DFT results

When a nanosheet of SnGeHf$_2$O$_6$ is calculated with r2SCAN meta-GGA (remark: doubtful: the cell and its end members may not have kept one structure), the E$_{mix}$ (reference: SnHfO$_3$ and GeHfO$_3$ sheets of the same type) is -0.718 meV per atom.